crystal & symmetry & functional & remark & result \\
\hline
orthorhombic CaAlF$_{5}$ & Immm, orthorhombic & r2SCAN & - & m$_{e}$* 0.62 m0 \\
monoclinic KLiTlCl$_{3}$ & P2$_{1}$/m, monoclinic & r²SCAN+rVV10 & - & hole effective mass along [010] 6.2 m0; m*$_{h}$ (3° off [101]) 8.1 m0 \\
rhombohedral Ni$_{2}$FeRhO$_{6}$ & R3, rhombohedral & r²SCAN+U & - & Fe–O nearest-neighbor distance 1.94 angstrom; Rh–O nearest-neighbor distance 1.96 angstrom; Ni–O nearest-neighbor distance 1.99 angstrom \\
rhombohedral YTi$_{6}$Ge$_{4}$ & R$\bar{3}$m, rhombohedral & r2SCAN & - & N(E$_{F}$) 0.66 per eV per atom \\
tetragonal Y$_{2}$TiSi$_{2}$ & P4/mbm, tetragonal & r2SCAN & - & bulk modulus 92 GPa \\
hexagonal Y$_{2}$Ru$_{3}$Ir & P6$_{3}$/mmc, hexagonal & r2SCAN & - & imaginary part of the interband dielectric function at 0.5 eV 43; imaginary part of the interband dielectric function at 0.75 eV 41; imaginary part of the interband dielectric function at 1 eV 53; imaginary part of the interband dielectric function at 1.25 eV 42; imaginary part of the interband dielectric function at 1.5 eV 47; imaginary part of the interband dielectric function at 2 eV 34 \\
monoclinic CsRbSnSe$_{2}$S & C2/m, monoclinic & r²SCAN+SOC & - & band gap E$_{g}$ including spin-orbit coupling (r2SCAN) 2.35 eV \\
monoclinic Tl$_{3}$Nd$_{2}$TbTe$_{6}$ & C2/m, monoclinic & r²SCAN+rVV10 & 4f levels left out & calculated E$_{g}$ 0.71 eV \\
orthorhombic CaMg$_{14}$ZnO$_{16}$ & Pmmm, orthorhombic & r2SCAN & - & average Bader charge of Ca 1.47 e; average Bader charge of Mg 1.74 e; average Bader charge of Zn 1.30 e; average Bader charge of O -1.70 e \\
orthorhombic Mg$_{5}$Sn$_{2}$ & Ibam, orthorhombic & r2SCAN & - & Sn 5s electron count per atom (filled states) 1.8; E$_{F}$-referenced center of mass of the occupied Sn 5s partial DOS -8.00 eV; Sn 5p electron count per atom (filled states) 4.3; E$_{F}$-referenced center of mass of the occupied Sn 5p partial DOS -3.06 eV \\
BaIrAgGe & P4/nmm & r2SCAN & - & calculated E$_{g}$ 0.00 eV \\
tetragonal Ca$_{2}$Sc$_{2}$Si$_{2}$O & I4/mmm, tetragonal & r2SCAN & - & solar absorptance α$_{s}$ (opaque) 59 %; daylight transmittance of a 10 nm film 37 %; hyperbolic window width 0.00 eV; average interband dielectric loss factor ε″ over the 800–2500 nm band 13 \\